Calculated properties

Calculations on CN3V4 in Cmm2, #35 with DFT-PBEsol yield a theoretical bandgap of 0.00 eV.
Calculations on Pt2SiZn2 in P-3m1, #164 (at the lattice parameters of Pt2Zn2Ge) with MS1 yield a theoretical bandgap of 0.00 eV.
Calculations on Si2Sn in I-4m2, #119 with hybrid DFT (HSE06) yield a theoretical bandgap of 0.82 eV.
Calculations on Br3ClH3I2Li3 in Cm, #8 (+0.5% equibiaxial strain in (001)) with TASK yield a theoretical bandgap of 5.34 eV.
With hybrid DFT (HSE06), we obtain for Ga4BAs5 in R3m a theoretical bandgap of 0.64 eV.
Calculations on Bi4CaK2Rb2Sr3 in Fmm2, #42 with DD-r2SCANH yield a theoretical bandgap of 1.76 eV.
Calculations on Al2As3In2Sb in Pmm2, #25 with evGW0@r2SCAN yield a theoretical bandgap of 1.23 eV.
With DFT-PBEsol, we obtain for CaO2 in Cmcm, #63 a theoretical bandgap of 2.30 eV.